First-principles data

When Ag at the fcc Cu Σ13 (431)[1̄11] symmetric tilt boundary (substitutional at the most compressed Cu site, one solute per 0.98 nm²) is calculated with r2SCAN meta-GGA (remark: this method missed its lab check), the dopant or impurity segregation energy, bulk Cu substitutional site as zero (negative if trapped) is 0.04 eV.

We ran r2SCAN meta-GGA on Co segregant at the Ti-terminated Cu(111)/TiN(111) coincidence interface (solute in place of Cu, 1.1 Å away from the interface plane, areal density one solute per 0.66 nm², 4:3 cell matching, rotation angle 30°, TiN in-plane strains of -2.4% and -2.4%) (remark: not checked against measurements; an idealized interface, with no sites tried inside the TiN) and found that its dopant or impurity segregation energy, bulk Cu substitutional site as zero (negative if trapped) is -0.20 eV.